DFT results

With transition-state theory on rev-vdW-DF2//r2SCAN+rVV10, we obtain for the reaction O-B(OiPr)2* + H2O → O-B(OH)(OiPr)* + iPrOH (co-reactant's ligand exchange; following O-H* + B(OiPr)3 → O-B(OiPr)2* + iPrOH; the grafted B is bonded to one O of the surface) on (101) surface of α-cristobalite SiO$_{2}$ with 4.9 Q³ silanols per nm² (lateral cell size 1.63 nm²) (remark: r2SCAN+rVV10 missed its lab check on barriers; the products lie above the transition state) a log10 of the rate of crossing the barrier in s⁻¹ (from the gas at 1 Torr, per free site, 100 °C) of -0.1, a log10 of the rate of crossing the barrier in s⁻¹ (from the gas at 1 Torr, per free site, 200 °C) of 0.0, a log10 of the rate of crossing the barrier in s⁻¹ (from the gas at 1 Torr, per free site, 300 °C) of 0.0, a log10 of the rate of crossing the barrier in s⁻¹ (from the gas at 1 Torr, per free site, 400 °C) of 0.1, a log10 of the rate constant of crossing the barrier in s⁻¹ (from the adsorbed state, 100 °C) of 4.1 and a log10 of the rate constant of crossing the barrier in s⁻¹ (from the adsorbed state, 200 °C) of 5.6. Calculations on the reaction GeH3SiH3(g) → GeH2SiH3* + H* (dissociative adsorption; GeH2SiH3 goes to the Ge rest atom and H to the Ge adatom) at an adatom and the nearest rest atom (bare Ge and bare Ge) on clean Ge(111)-(2×2) with adatoms (lateral cell area of 1.66 nm²) with transition-state theory on RPBE//r2SCAN+rVV10 (remark: r2SCAN+rVV10 missed its lab check on barriers; a lower path may exist) yield a log10 of the rate of crossing the barrier in s⁻¹ (from the gas at 1 Torr, per free site, 300 °C) of -9.1, a log10 of the rate of crossing the barrier in s⁻¹ (from the gas at 1 Torr, per free site, 400 °C) of -7.5 and a log10 of the rate of crossing the barrier in s⁻¹ (from the gas at 1 Torr, per free site, 500 °C) of -6.4.